Computed values

r²SCAN gives NiErB4 (I4/mmm, tetragonal) a colour parameter L* of 75, a redness (a*) of 0.00, a CIELAB yellow-blue coordinate b* of 6 and a CIELAB chroma C* of 6. r²SCAN predicts that Al2Os2LaB (P4/mmm, tetragonal) has a colour parameter L* of 71, a redness (a*) of -1, a CIELAB yellow-blue coordinate b* of 5 and a CIELAB chroma C* of 5. r²SCAN gives Pd5Sb (C2/m, monoclinic) a colour parameter L* of 83, a redness (a*) of 1, a CIELAB yellow-blue coordinate b* of 4 and a CIELAB chroma C* of 4. r²SCAN predicts that Au6Sr2Ba (P6/mmm, hexagonal) has a colour parameter L* of 74, a redness (a*) of -8, a CIELAB yellow-blue coordinate b* of 10 and a CIELAB chroma C* of 12. r²SCAN gives PdIr3Y2Ge4 (P-4m2, tetragonal) a colour parameter L* of 76, a redness (a*) of 2, a CIELAB yellow-blue coordinate b* of 10 and a CIELAB chroma C* of 11. r²SCAN gives Al2Zn2AgCu2 (C2/m, monoclinic) a colour parameter L* of 89, a redness (a*) of -1, a CIELAB yellow-blue coordinate b* of 4 and a CIELAB chroma C* of 4. r²SCAN gives In7Mg2Ba3 (R-3m, rhombohedral) a colour parameter L* of 84, a redness (a*) of -1, a CIELAB yellow-blue coordinate b* of 0.00 and a CIELAB chroma C* of 1. r²SCAN gives GaZrMg14 (Amm2, orthorhombic) a colour parameter L* of 91, a redness (a*) of 1, a CIELAB yellow-blue coordinate b* of 0.00 and a CIELAB chroma C* of 1. r²SCAN predicts that Ti4CuSnN2 (P-6m2) has a colour parameter L* of 78, a redness (a*) of -3, a CIELAB yellow-blue coordinate b* of 2 and a CIELAB chroma C* of 4. r²SCAN predicts that In3Pd2Ru (P4/mmm, tetragonal) has a colour parameter L* of 73, a redness (a*) of 9, a CIELAB yellow-blue coordinate b* of 3 and a CIELAB chroma C* of 9. r²SCAN predicts that Cd2AuLi2 (C2/m, monoclinic) has a colour parameter L* of 92, a redness (a*) of -4, a CIELAB yellow-blue coordinate b* of 9 and a CIELAB chroma C* of 10. r²SCAN predicts that ZnZr6C4 (Cmcm, orthorhombic) has a colour parameter L* of 71, a redness (a*) of 0.00, a CIELAB yellow-blue coordinate b* of -1 and a CIELAB chroma C* of 1. r2SCAN+rVV10 gives Y6Te5S (C2/m, monoclinic) a colour parameter L* of 62, a redness (a*) of 10, a CIELAB yellow-blue coordinate b* of 21 and a CIELAB chroma C* of 23. r²SCAN predicts that Y3ScSn2C (Immm) has a colour parameter L* of 75, a redness (a*) of -1, a CIELAB yellow-blue coordinate b* of 10 and a CIELAB chroma C* of 10. r²SCAN gives GaCuAu2 (P4/mmm, tetragonal) a colour parameter L* of 85, a redness (a*) of 3, a CIELAB yellow-blue coordinate b* of 9 and a CIELAB chroma C* of 9. r²SCAN gives GaCu3La2 (Imm2, orthorhombic) a colour parameter L* of 80, a redness (a*) of 0.00, a CIELAB yellow-blue coordinate b* of 7 and a CIELAB chroma C* of 7. r²SCAN predicts that Al3MoSc4 (I4/mmm, tetragonal) has a colour parameter L* of 77, a redness (a*) of 2, a CIELAB yellow-blue coordinate b* of -2 and a CIELAB chroma C* of 3. r²SCAN gives Sc8Ag (I4/mmm) a colour parameter L* of 75, a redness (a*) of -1, a CIELAB yellow-blue coordinate b* of 5 and a CIELAB chroma C* of 5. r²SCAN predicts that Cd6ZrSc (P-6m2, hexagonal) has a colour parameter L* of 76, a redness (a*) of 3, a CIELAB yellow-blue coordinate b* of 1 and a CIELAB chroma C* of 3. r²SCAN gives W2Nb5 (I4/mmm, tetragonal) a colour parameter L* of 81, a redness (a*) of 1, a CIELAB yellow-blue coordinate b* of 1 and a CIELAB chroma C* of 1. r²SCAN predicts that Fe2U3Si7 (Cmmm, orthorhombic) has a colour parameter L* of 77, a redness (a*) of 1, a CIELAB yellow-blue coordinate b* of 4 and a CIELAB chroma C* of 4. r²SCAN predicts that Cu3Pt5 (Cmmm, orthorhombic) has a colour parameter L* of 86, a redness (a*) of 1, a CIELAB yellow-blue coordinate b* of 4 and a CIELAB chroma C* of 4. r2SCAN+rVV10 predicts that BaHfSe3 (C2221) has a colour parameter L* of 59, a redness (a*) of -1, a CIELAB yellow-blue coordinate b* of -8 and a CIELAB chroma C* of 9. r²SCAN predicts that Ga4Rh5Ta (P4/mmm, tetragonal) has a colour parameter L* of 76, a redness (a*) of 0.00, a CIELAB yellow-blue coordinate b* of 3 and a CIELAB chroma C* of 3.